First-principles data

DFT (PBEsol) run on cubic titanium carbide, (110) in-plane biaxial strain of +0.8% finished: min. optical phonon freq. at Γ (imag. as negative) = 519.2 cm-1, λ = 0.200, 300 K electron mean free path = 21.21 nm
DFT (PBEsol) run on WTiN (Pmn2₁, #31) finished: min. optical phonon freq. at Γ (imag. as negative) = 134.5 cm-1, λ = 0.436, 300 K electron mean free path = 5.264 nm